First-principles data

- orthorhombic Fe₁₃Zn₃ in Amm2, No. 38: DFT (r2SCAN) ρλ product along the least favorable axis 13.1 ×10⁻¹⁶ Ω m², spin polarisation of the current 85 %
- triclinic F₁₂Rb₆Tc in P-1, No. 2: DFT (r2SCAN) net magnetization 0.16 μ_B/atom
- Au3ZnAl in Cmcm: DFT (r2SCAN) real part of the dielectric function at 633 nm -20, imaginary relative permittivity (2nk) at 633 nm 16
- rhombohedral CoLa₂Sr in R-3m, No. 166: DFT (r2SCAN) real part of the dielectric function at 633 nm -5.4, imaginary relative permittivity (2nk) at 633 nm 15
- tetragonal NiPdS₂ in P-4m2, No. 115: DFT (r2SCAN) C11 173 GPa, C12 39.2 GPa, C13 95.8 GPa, C33 263 GPa, C44 9.7 GPa, C66 8.7 GPa
- rhombohedral CuNi₂PdSc₄ in R-3m, No. 166: DFT (r2SCAN) ⟨ε2^inter⟩ (800–2500 nm) 16
- triclinic C₁₈H₁₂N₂O₆ in P-1, No. 2: r2SCAN+rVV10 electron effective mass me* at 20° from a 5.6 m₀, me* (7° from [001]) 20 m₀
- orthorhombic Cs₂I₄Zn in Pnma, No. 62: r2SCAN+rVV10 cell volume per atom 45.1 Å^3/atom